Computed values

According to HSE12s, a (0 0 1) slab of AgCu₄ [P4/nmm, tetragonal] (17.1 Å thick layer) (remark: doubtful: it includes the strain energy of another functional's geometry) has a surface formation energy of 0.80 J m⁻². According to MACE-MPA-0 (machine-learned potential), the (100) surface of CaCo2As2 [P4/nmm] (6.1 Å film) has a surface formation energy of 0.92 J m⁻². According to AM05, a (1 0 1) slab of LaAuO [P4/nmm, tetragonal] (14.1 Å thick layer) (remark: doubtful: it includes the strain energy of another functional's geometry) has a surface formation energy of 0.70 J m⁻². According to r2SCAN, a (11-20) slab of Rh₃NiAl₆ [P3m1, trigonal] (8.2 Å thick layer) has a surface formation energy of 1.72 J m⁻². At the r2SCAN level, a (0 1 0) slab of Cd₂HgS₂Se [Imm2, orthorhombic] (4.2 Å thick layer) shows a surface formation energy of 0.29 J m⁻². At the LDA level, a (1 0 1) slab of La₂Sc₄Ge₃O₂ [I4/mmm, tetragonal] (12.6 Å thick layer) (remark: doubtful: it includes the strain energy of another functional's geometry) shows a surface formation energy of 1.40 J m⁻². According to r2SCAN, the (010) surface of CoGa2 [Cmcm] (12.6 Å film) has a surface formation energy of 1.39 J m⁻². At the HSE12 level, a (11-20) slab of Ir₃Si₂ [P-3m1, trigonal] (6.0 Å thick layer) (remark: doubtful: it includes the strain energy of another functional's geometry) shows a surface formation energy of 2.56 J m⁻². According to WC, a (11-20) slab of BaAuO₂ [R-3m, rhombohedral] (10.4 Å thick layer) (remark: doubtful: it includes the strain energy of another functional's geometry) has a surface formation energy of 0.45 J m⁻². At the PBEsol level, the (10-10) surface of Sc6PtTe2 [P-62m] (13.4 Å film) shows a surface formation energy of 0.96 J m⁻². At the TM level, the (10-10) surface of PtNi2Al3 [P-3m1] (3.6 Å film) (remark: doubtful: it includes the strain energy of another functional's geometry) shows a surface formation energy of 2.34 J m⁻². According to PBEsol, a (1 0 0) slab of Ti₂Ir [I4/mmm, tetragonal] (4.6 Å thick layer) has a surface formation energy of 3.00 J m⁻². At the LDA+U level, a (0 0 1) slab of Ni₂PtF₈ [C2/m, monoclinic] (4.2 Å thick layer) (remark: not the ground state; doubtful: it includes the strain energy of another functional's geometry) shows a surface formation energy of 0.49 J m⁻². According to HSE06, a (0 1 0) slab of PtPdTeSe₃ [Pc, monoclinic] (6.0 Å thick layer) (remark: doubtful: it includes the strain energy of another functional's geometry) has a surface formation energy of 0.65 J m⁻². According to PBEsol, a (0 0 1) slab of RuGeSi [P4/nmm, tetragonal] (16.1 Å thick layer) has a surface formation energy of 1.21 J m⁻². At the PBEsol level, a (0 0 1) slab of Pt₂Ag₃ [P4₂/m, tetragonal] (8.0 Å thick layer) shows a surface formation energy of 1.60 J m⁻².